compound & space group & method & remark & result \\
\hline
monoclinic Sn$_2$MnTe$_4$ & #12 & HISS & doubtful: it relaxed to a cell whose proportions differ from the given one's by over 8% & magnetic moment 0.7 μB per atom \\
La2PdCu & P4/mmm & DFT-PBEsol & - & density of states N(E) averaged over approximately E$_F$ ± 0.2 eV 1.025 states/eV per atom; Fermi velocity averaged over the Fermi surface 3.892 10⁵ m/s; shear modulus (VRH average) 14.38 GPa; Hill-averaged Young's modulus 40.22 GPa; C11 88.65 GPa; C12 58.04 GPa \\